DFT results

PBE+D3(BJ) gives Hf1 O8 Si2 Zr1 in No. 25 a me* of 0.40 m0.
PBE gives SnTiS4 in P3m1 a me* of 0.86 m0.
PBEsol gives Sr2HfPbO6 in P4/mmm a me* of 0.20 m0.
LDA gives Br2 Cl2 Mg1 Mn1 in No. 12 (remark: doubtful) a me* of 1.32 m0.
r²SCAN gives Lu1 N8 O6 Si6 Y3 in No. 8 a me* of 0.64 m0.
GLLB-SC gives In1 Rb1 Te2 in No. 140 a me* of 0.30 m0.
PBE+rVV10L gives Cd2WMoO8 in P2 (+2.4% uniaxial strain along [001]) (remark: doubtful: the k-points may have missed a band edge, or a crossing of bands) a me* of 1.55 m0.
PBE predicts that Ag2 Li7 N3 in No. 166 has a me* of 0.24 m0.
PBEsol gives Ge1 S8 Si2 Sn1 in No. 3 (remark: doubtful) a me* of 0.51 m0.
r²SCAN gives Cl4 K2 Pd1 in No. 123 ((100) in-plane biaxial strain of +2.4%) a me* of 1.12 m0.
r²SCAN predicts that As1 Mg1 O6 V1 in No. 8 (at p = 4.5 GPa) (remark: doubtful) has a me* of 3.89 m0.
PBEsol predicts that Na2 O3 Si1 in No. 36 ((010) in-plane biaxial strain of +2%) has a me* of 0.46 m0.
PBE+D3(BJ) predicts that Se3 Te1 W2 in No. 156 has a me* of 0.45 m0.
PBEsol gives In1 S1 in No. 140 (fixed InSe cell) (remark: doubtful: the gap is so narrow that the bands may be inverted) a me* of 0.36 m0. In the lab, unstrained In1 S1 (orthorhombic, Pnnm) shows an electron mass of 0.4 m_e.
LDA gives Hf3 S6 Se2 Zr1 in No. 6 ((001) in-plane biaxial strain of +1.5%) a me* of 0.45 m0.
GLLB-SC predicts that In2GaAlS6 in P-6m2 (at 3 GPa) has a me* of 0.21 m0.
PBEsol gives S1 Se1 Sn1 in No. 5 a me* of 0.33 m0.
PBEsol gives O7 Sn1 Sr3 Ti1 in No. 107 a me* of 0.64 m0.
r²SCAN+D3(BJ) predicts that Al1 Ga2 In3 P6 in No. 8 has a me* of 0.24 m0.
RPBE gives AuScO2 in P63/mmc (+3% biaxial strain in the (0001) plane) a me* of 0.58 m0.
PBEsol predicts that Mg3SSeTe in P3m1 has a me* of 0.21 m0.
PBEsol gives Ge4 Ni1 Pt3 Ti4 in No. 160 ((0001) in-plane biaxial strain of +1.5%) (remark: doubtful) a me* of 2.41 m0.
GFN1-xTB (tight binding) gives β-Si₃N₄ in No. 176 (at p = 6 GPa) a me* of 1.24 m0. Experiment gives Si3N4 (amorphous) an electron mass of 0.5 m_e (film, approximate value).
r²SCAN gives rutile TiO2 in P42/mnm (-1.6% uniaxial strain along [001]) (remark: doubtful) a me* of 0.85 m0. In the lab, unstrained TiO2 (anatase, I41/amd) shows an electron mass of 1 m_e (smallest effective mass, slightly oxygen-deficient).